Computed values

* decomposition of adsorbed SiClN(C(CH3)(NCH3))(CH3) to adsorbed SiN(C(CH3)(NCH3))(CH3) and adsorbed Cl over Ni-terminated δ-Ni2Si(100) (indexed with b < a < c): optB88-vdW//rev-vdW-DF2 (remark: the same calculation in rev-vdW-DF2 missed its lab check; the surface itself rearranges) energy barrier for the surface reaction from the adsorbed initial state 0.23 eV
* reaction RhCl3* → RhCl2* + Cl* on Si-terminated MnP-type RhSi(011) (axes b < a < c) precovered with 3.8 N(CH3)2 per nm², periodic surface cell of 1.58 square nanometres: RPBE//rev-vdW-DF2 (remark: the layer rearranges into a higher form than its reference, and a lower one may exist; an adsorbed state may be short-lived; it may split as it lands) energy barrier for the surface reaction from the adsorbed initial state 0.35 eV
* surface reaction CHCCHC_ads → CCHC_ads + CH_ads over Ni(111): r²SCAN+rVV10//rev-vdW-DF2 (remark: the same calculation in rev-vdW-DF2 missed its lab check) energy barrier for the surface reaction from the adsorbed initial state 1.41 eV
* reaction Ti(Cp)* → Ti* + (Cp)* on Si-terminated TiSi(210) (axes b < c < a): rev-vdW-DF2 (remark: this method missed its lab check; DFT didn't follow the whole path) energy barrier for the surface reaction from the adsorbed initial state 1.90 eV
* F atom transfer from adsorbed SiF2N(CH3)2 to the Si-terminated NiSi2(111) surface, leaving SiFN(CH3)2*: rev-vdW-DF2 (remark: this method missed its lab check) energy barrier for the surface reaction from the adsorbed initial state 0.73 eV
* reaction Ti(CH3)(Cp)* → Ti(CH3)* + (Cp)* on Si-terminated C54-TiSi2(111): r²SCAN+rVV10//rev-vdW-DF2 (remark: the same calculation in rev-vdW-DF2 missed its lab check) energy barrier for the surface reaction from the adsorbed initial state 1.55 eV
* the reaction CHCCHCHC* → CCHCHC* + CH* on W(110): rev-vdW-DF2 (remark: this method missed its lab check) energy barrier for the surface reaction from the adsorbed initial state 0.93 eV
* SiHF(a) → SiH(a) + F(a) on the Rh(211) facet: rev-vdW-DF2 (remark: this method missed its lab check) energy barrier for the surface reaction from the adsorbed initial state 1.14 eV
* Ti(NH3)Cl3* → TiCl3* + NH3* on N/Ti-terminated TiN(100): r²SCAN+rVV10//rev-vdW-DF2 (remark: the same calculation in rev-vdW-DF2 missed its lab check) energy barrier for the surface reaction from the adsorbed initial state 0.72 eV
* dissociation of adsorbed HfNBr into adsorbed HfN and Br on Hf/N-terminated HfN(100): rev-vdW-DF2 (remark: this method missed its lab check; the program warned about an electronic state) energy barrier for the surface reaction from the adsorbed initial state 0.52 eV
* CH2* dissociation to CH* + H* on I/Ir(111) with 5.8 I atoms/nm², periodic surface cell of 1.03 square nanometres: r²SCAN+rVV10//rev-vdW-DF2 (remark: the same calculation in rev-vdW-DF2 missed its lab check on clean surfaces' barriers; an adsorbed state may be short-lived; the saddle is mainly another motion than the bond's breaking) energy barrier for the surface reaction from the adsorbed initial state 0.10 eV
* surface reaction CH3NC(CH2)NCH_ads → CH3NCCH2_ads + HCN_ads over Ru(10-11): rev-vdW-DF2 (remark: this method missed its lab check) energy barrier for the surface reaction from the adsorbed initial state 0.51 eV